Computed values

Ca3Ag2Ga (P4/mmm) | PET-MAD-S 1.6 (machine-learned potential) | elastic constant C44: 27.34 GPa | Poisson's ratio (Hill average): 0.279 | longitudinal speed of sound in a polycrystal: 3.964 km/s | transverse speed of sound in a polycrystal: 2.193 km/s | elastic Debye temperature: 249.7 K
Ti7C2N5 (C2/m, no. 12), under 12 GPa | DFT (LDA) | calculated band gap: 0.00 eV
Mn3Fe4Co (P2/m) | MEAM (force field) | shear modulus (Hill average): 68.52 GPa | Young's modulus (Hill average): 180.9 GPa | Poisson's ratio (Hill average): 0.320 | longitudinal speed of sound in a polycrystal: 5.741 km/s | transverse speed of sound in a polycrystal: 2.954 km/s | elastic Debye temperature: 432.4 K
BaZrO3 (I4/mcm, no. 140) | hybrid DFT (HSE06) | calculated band gap: 4.75 eV [experiment: BaZrO3 (cubic perovskite, Pm-3m): band gap = 5.3 eV]
orpiment (As2S3) (P21/c), -2.4% uniaxial strain along [001] | revM11 | calculated band gap: 7.68 eV [experiment: unstrained As2S3 (monoclinic, P21/c): band gap = 2.5 eV]
Nb2MoGa2 (P4/mbm) | DFT (r2SCAN) | density of states within about 0.2 eV of the Fermi level: 0.329 states/eV per atom
Co2Se3 (R-3) | PET-OMat-S (machine-learned potential) | bulk modulus: 69 GPa
LaTeSe2O (P4/nmm, no. 129), +2.25% (001) biaxial strain | DFT (PBEsol) (remark: doubtful) | energy relative to the unstrained cell: 12.13 meV/atom
Sr2PtAg (R3m) | r2SCAN+SOC (remark: doubtful: it includes the strain energy of another functional's geometry) | energy of formation: -0.46 eV per atom
Hg3Cd2S5 (R3m, no. 160) | hybrid DFT (HSE06) | volume: 25.9 Å³ per atom
C6Br6 (P21/c, no. 14) | PET-MAD-S 1.6+D3(BJ) (machine-learned potential) | shear modulus (Hill average): 6.08 GPa | Young's modulus (Hill average): 15.78 GPa | Poisson's ratio (Hill average): 0.299
Cu5Sn (Cmmm, no. 65), under 12 GPa | DFT (r2SCAN) | density of states within about 0.2 eV of the Fermi level: 0.262 states/eV per atom